DFT results

Calculations on a Ga atom (bonded to 4 O; 3.35 Å from the defect) at interstitial H (charge -1; as H on metal; nearest metals Zn at 1.6 Å, Zn at 1.8 Å, Ga at 2.6 Å, Zn at 2.7 Å and In at 3.2 Å) in InGaZnO4 in the amorphous phase with DFT (r2SCAN) (remark: not checked against measurements; a learned potential made the glass; usually not the lowest form at this charge; without the cell's charged background, about 0.2 eV higher per unit of positive charge; with the core hole its sign may differ) yield a Ga 1s XPS binding energy shift (initial-state approximation) referenced to the mean of all Ga sites in the defect-free film of 0.03 eV and a ΔEB(Ga 1s, initial state) with respect to the same site in the defect-free cell of 0.01 eV.